Calculated properties

When SiH₃N(CH₃)₂* → SiH₂N(CH₃)₂* + H* on tetragonal MoSi₂(112), Si-terminated, 2.4 (CH₃)₃CN nm⁻² precoverage (slab cell with a surface area of 1.65 nm²) is calculated with RPBE//rev-vdW-DF2, the energy of the transition state relative to the gas-phase reactant is 2.12 eV.

We ran ωB97M-V on a saddle from the learned potential OrbMol-v2 on the gas-phase abstraction Pt(CH3)3Cp + Cl → Pt(CH2)(CH3)2Cp + HCl (remark: not checked against measurements; DFT didn't confirm this saddle) and found that its transition-state electronic energy relative to the separated reactants (doublet path) is -30.8 kJ/mol.

When SiGe (F-43m) with Se on 1.56% of the Ge sites (3.7×10²⁰ cm⁻³) (ordered alloy, periodic array of neutral dopants, at the undoped r2SCAN lattice, site symmetry -43m) is calculated with r²SCAN (remark: not checked against measurements), the mean nearest-neighbor distance of Se is 2.557 Å, the displacement of Se from the lattice site is 0.00 Å and the mean nearest-neighbor distance of the replaced atom in the undoped host is 2.402 Å.

When substitutional Co on the Zr site in m-ZrO₂ (charge +1, spin 2, about C1 symmetry, nucleus: O with 1 Co at 1.94 Å and 3 Zr at 2.23 to 2.35 Å, 1.94 Å from the atom with the most spin) is calculated with PBEsol on HSE06 geometries (remark: a lower, rearranged state exists; the ground state is unsure; another electronic state than HSE06's), the isotropic ¹⁷O hyperfine coupling a is -2.85 MHz, the axial ¹⁷O hyperfine coupling b (A∥ = a + 2b) is 1.77 MHz, the quadrupole coupling eQVzz/h of ¹⁷O is -4.09 MHz and the net spin on the atom (in its Voronoi cell) is 0.088 electrons.

We ran HSE06 on r2SCAN geometries on an O atom (neighbours Ga at 1.77 Å (which has 4 O), In at 2.13 Å (4 O), In at 2.14 Å (6 O); 2.95 Å from the defect) at an O vacancy (charge 0; the missing O was bonded to 3 Ga; nearest metals Ga at 1.5 Å, In at 2.2 Å, Ga at 2.8 Å, Ga at 2.9 Å and Ga at 3.4 Å) in amorphous indium-gallium oxide (1:2 In:Ga) (remark: such values missed their lab check; a learned potential made the glass) and found that its quadrupole coupling C_Q of ¹⁷O is 4.61 MHz and its field-gradient asymmetry η is 0.69.

We ran GGA-PBEsol on Ta₇₂N₁₈O₁₀ in the amorphous state (melt-quench model) (remark: a learned potential made the glass) and found that its shortest distance from O to the nearest O is 2.25 Å, its shortest distance from O to the nearest N is 2.33 Å, its shortest distance from O to the nearest Ta is 1.96 Å, its shortest distance from N to the nearest N is 2.55 Å, its shortest distance from N to the nearest Ta is 1.97 Å and its shortest distance from Ta to the nearest Ta is 2.57 Å.

We ran DD-PBE0 on HSE06 geometries on In on P's site in zinc-blende InP (F-43m) (charge 0, spin 1, about C3v symmetry, nucleus: In with 3 P at 2.56 to 2.57 Å and 1 In at 2.65 Å, 2.65 Å from the atom with the most spin) and found that its net spin on the atom (in its Voronoi cell) is 0.006 electrons.

We ran HSE06 on r2SCAN geometries on an O atom (bonded to 3 Ga; 3.08 Å from the defect) at interstitial H (charge -1; as a hydroxyl; nearest metals Ga at 2.3 Å, Ga at 2.3 Å, Ga at 2.4 Å, Ga at 2.5 Å and Ga at 2.9 Å) in Ga₂O₃ (amorphous) (remark: such values missed their lab check; a learned potential made the glass; metals trap two of the electrons; includes a lasting rearrangement of the glass) and found that its quadrupole coupling C_Q of ¹⁷O is 5.88 MHz.

When Co migration by the vacancy mechanism in CuAl2 (I4/mcm) (starting from Co on Al's site and a vacancy of Al, whose lowest pair has Co moved to Cu's site) is calculated with r²SCAN, the Bader charge of Co (at the transition state) is -0.78 e, the magnetic moment of Co (at the transition state) is 1.62 μB, the relaxation volume (at the transition state) is -12.2 Å³, the shortest Co-Cu distance (at the transition state) is 2.40 Å and the shortest Co-Al distance (at the transition state) is 2.42 Å.

When Mg/Sn co-doped rocksalt GaN with 25% Mg and 25% Sn on the cation sites (fully relaxed, single Ga₂₄Mg₁₂Sn₁₂N₄₈ SQS) is calculated with r2SCAN+rVV10, the effective coordination number of N is 5.8 and the mean bond length of N is 2.160 Å.

When a free-standing (110) slab, 0.44 nm thick, of Ru₂Al₃ (I4/mmm) (2-layer slab) is calculated with PBEsol + non-self-consistent spin-orbit coupling on rescaled r2SCAN geometries (remark: functionals differ widely on its moments), the density of states at the Fermi level is 0.804 states/(eV atom).

When Si on La's site next to Zr on La's site in hexagonal La2O3 (P-3m1) (charge +1, spin 1/2, about Cs symmetry, nucleus: O with 1 Si at 1.65 Å, 1 Zr at 2.45 Å and 2 La at 2.62 Å, 2.45 Å from the atom with the most spin) is calculated with HSE (remark: this charge is never the stable one), the net p spin on the atom (in its PAW sphere) is 0.002 electrons.